First-principles data

AgIn3P2Te2 (space group P-4m2, #115), Zn interstitial defect
functional: r2SCAN+rVV10
change in cell volume induced by one extra zinc atom: 17.2 Å^3
change in total magnetization of the cell upon insertion of one Zn atom: 0.00 μ_B